First-principles data

Fe2Zn (P-3m1) / r²SCAN / bulk modulus B 145 GPa